Computed values

ordered Hf0.25Zr0.75O2 (space group No. 1) by r²SCAN -> Frohlich binding (hole) 255 meV, Frohlich binding (electron) 270 meV
CsAuSe3 (space group C2/c) by r²SCAN -> Frohlich binding (hole) 12 meV, Frohlich binding (electron) 9 meV
Al1 P1 S1 Zn1 (space group No. 160) by r²SCAN -> Frohlich binding (hole) 32 meV, Frohlich binding (electron) 25 meV
Mg3 Mo1 O6 (space group No. 146) by r²SCAN -> Frohlich binding (hole) 318 meV, Frohlich binding (electron) 319 meV